Simulation summary

With LDA, we obtain for BeF2 [Fm-3m] an E − E(P3121) of 760.7 meV atom⁻¹.